Simulation summary

Compound, Space group, Theory, Mean electron mass [m_e]
C₁₃H₁₈N₄S, P1̄, r2SCAN+rVV10, 22.00
LiGaMo2O8, P-1, r2SCAN, 7.80
BaAl₂S₄, P4/nbm, r2SCAN+rVV10, 0.70
Ca2CrO4(IO3)2·H2O, P21/c, r2SCAN, 47.00
CaZrIrO₆, P3̄1c, r2SCAN, 5.40
SrAgF₅, C2/c, r2SCAN, 1.10
KMgNiIO₆, P312, r2SCAN, 0.76
TlAgZnF6, P-31c, r2SCAN, 0.58